Computed values

tetragonal (P42/nmc) Hf0.5Zr0.5O2 with Se on 6.25% of the anion sites (stress-free, one quasi-random Hf16Zr16O60Se4 cell) was studied in HSE06 on r2SCAN+rVV10 geometries (remark: not checked against measurements; the tetragonal cell is distorted, and is tetragonal only on average), where its HOMO offset relative to the polar orthorhombic Pca2_1 phase, with levels aligned at the anions equals 0.11 eV and its conduction band minimum relative to that of the polar Pca21 phase (aligned at the anions) equals 0.09 eV.
Within ωB97M-V/SMD//B3LYP-D4, the aqueous cleavage of the Si-Si bond of SiH3-SiH3 (a cluster model of silicon) by OH⁻ (4 further explicit waters, etchant at 1 mol/L, associative path) (remark: this method missed its lab check) is found to have a ΔG(separated reactants → reactant complex) at 25 °C of 29.5 kJ/mol, a ΔG_TS1 relative to the sum of the isolated reactants (Si–O bond making, T = 25 °C) of 43.6 kJ/mol, a G(first intermediate, adduct) − G(separated reactants) at 25 °C of 33.6 kJ/mol, a free energy of the second transition state (Si–Si bond breaking) with respect to the isolated reactants at 25 °C of 40.2 kJ/mol, a ΔG of the second intermediate vs. separated reactants (bond broken, new group bound to the center, 25 °C) of 23.7 kJ/mol and a relative Gibbs energy of the third transition state (hydrogen transfer, 25 °C, separated reactants = 0) of 25.1 kJ/mol.